First-principles data

compound, system, theory, remark, result
"NH2/NH-terminated β-Si3N4(10-10) (4.5 NH2/nm², 4.5 NH/nm²)", "etch step (*N)SiF3 + HF(g) → *NH + SiF4(g) (HF breaking the last Si-N back bond, with a neighbouring group of the surface as the proton's relay; once the site has reacted with 2 HF; the site also has a dative bond to *NH2), simulation cell of 1.32 nm²", r²SCAN+rVV10, -, "highest occupied level of the slab (before the step, relative to vacuum) -4.98 eV; lowest unoccupied level of the slab (before the step, relative to vacuum) -0.89 eV; highest occupied level of the slab (after the step, with any gaseous product gone, relative to vacuum) -4.80 eV; lowest unoccupied level of the slab (after the step, with any gaseous product gone, relative to vacuum) -0.76 eV"
α-cristobalite SiO2(101) with 4.9 single silanols per nm², "reaction Y-O-H* + SiH(NMe2)3 → Y-O-SiH(NMe2)2* + HNMe2 (next cycle's ligand exchange; following O-H* + YCp3 → O-Y(C5H5)2* + CpH and then O-Y(C5H5)2* + H2O → O-Y(C5H5)(OH)* + CpH and then O-Y(C5H5)(OH)* + H2O → O-Y(OH)2* + CpH; the grafted Y is bonded to three O and one OH of the surface), 1.63 nm² cell", r²SCAN+rVV10, "a surface group had already gained or lost an atom, unlike in the equation; the reference surface relaxed to a lower form; the starting fragment isn't quite the equation's", "highest occupied level of the slab (after the step, with any gaseous product gone, relative to vacuum) -5.20 eV; lowest unoccupied level of the slab (after the step, with any gaseous product gone, relative to vacuum) -1.71 eV; change in the cell's outward dipole (after the step, with any gaseous product gone, from the surface before the step) -0.23 e Å"
"Si0.5Ge0.5(100), with OH on each dimer's Si and H on its Ge, on alternate sides of the row", "etch step (*GeH)(*Si)2Si(OH) + HF(g) → (*GeH)(*Si)2SiF + H2O(g) (HF replacing OH), at the Si that starts bonded to O at 1.66, Si at 2.35, Si at 2.36 and Ge at 2.47 Å, whose 1.66 Å bond breaks, 1.22 nm² cell", r²SCAN+rVV10, "its k-points omit Γ, so the gap may be too wide; one random arrangement of the alloy", "highest occupied level of the slab (before the step, relative to vacuum) -4.73 eV; lowest unoccupied level of the slab (before the step, relative to vacuum) -3.24 eV; highest occupied level of the slab (after the step, with any gaseous product gone, relative to vacuum) -4.91 eV"
clean Si(111) (2×2) reconstructed with adatoms, "reaction SnCl4(g) → SnCl3* + Cl* (dissociative adsorption; SnCl3 goes to the Si rest atom and Cl to the Si adatom) at an adatom and the nearest rest atom (bare Si and bare Si), in-plane supercell area of 1.54 nm²", r²SCAN+rVV10, "its k-points omit Γ, so the gap may be too wide", "highest occupied level of the slab (before the step, relative to vacuum) -5.13 eV; lowest unoccupied level of the slab (before the step, relative to vacuum) -4.34 eV"
AlN (10-10) facet with one Al–NH2 bond per top Al and one N–H bond per top N, "reaction N-AlH2(NMe3)* + NH3 → N-AlH(NH2)(NMe3)* + H2 (co-reactant's ligand exchange; following N-H* + AlH3(NMe3) → N-AlH2(NMe3)* + H2; the grafted Al is bonded to one N and two NH2 of the surface), in-plane supercell area of 0.93 nm²", r²SCAN+rVV10, other bonds change too, "highest occupied level of the slab (after the step, with any gaseous product gone, relative to vacuum) -5.01 eV; lowest unoccupied level of the slab (after the step, with any gaseous product gone, relative to vacuum) -0.95 eV; change in the cell's outward dipole (after the step, with any gaseous product gone, from the surface before the step) -0.24 e Å"
H-terminated Ge(111) (one H per surface Ge atom), "etch step (*Ge)GeH2F + H2O(g) → *GeH + GeH2F(OH)(g) (H2O breaking the last Ge-Ge back bond), simulation cell of 1.25 nm²", r²SCAN+rVV10, "its k-points omit Γ, so the gap may be too wide", "highest occupied level of the slab (before the step, relative to vacuum) -4.82 eV; lowest unoccupied level of the slab (before the step, relative to vacuum) -3.34 eV; highest occupied level of the slab (after the step, with any gaseous product gone, relative to vacuum) -4.69 eV"
"hydroxylated monoclinic HfO2(-111), with 2.3 terminal OH and 2.3 bridging OH per nm²", "reaction O-H* + InCp → O-In* + CpH (first ligand exchange), 1.31 nm² cell", r²SCAN+rVV10, -, "highest occupied level of the slab (before the step, relative to vacuum) -7.02 eV; lowest unoccupied level of the slab (before the step, relative to vacuum) -2.18 eV"